Calculated properties

interstitial C near the interface of SiO2 on the polar faces of 4H-SiC (model 3), 1.3 Å into the amorphous SiO2 from interface 1, the Si face, (0001), of 4H-SiC against SiO2, bonded to 1 O + 1 Si at charge +2, bonded to 1 O + 2 Si at charge -2 by HISS (remark: one site in one model; includes a wider rearrangement of the stack; the same calculation in HSE06 missed its lab check) -> (+2/+1) charge transition level above the VBM of 4H-SiC 0.19 eV, (+1/0) charge transition level above the VBM of 4H-SiC 0.58 eV, (0/-1) charge transition level above the VBM of 4H-SiC 3.23 eV